PET-OMat-S (machine-learned potential) run on SrSnAs (Cmcm, orthorhombic) finished: frequency of the lowest Γ-point optical mode (negative values denote imaginary frequencies) = 25.53 cm⁻¹
PET-OMat-S (machine-learned potential) run on YAlSn (P-6m2) finished: ΔEf = -0.5 eV per atom